At the HSE06 + spin-orbit coupling level, p-type transport in BeHg₃Te₄ (space group #215) shows a S at carrier concentration 1e+18 cm⁻³ and T = 900 K of 216 uV/K, a S at carrier concentration 1e+19 cm⁻³ and T = 900 K of 426 uV/K, a S at carrier concentration 1e+20 cm⁻³ and T = 900 K of 241 uV/K and a S at carrier concentration 1e+21 cm⁻³ and T = 900 K of 96 uV/K.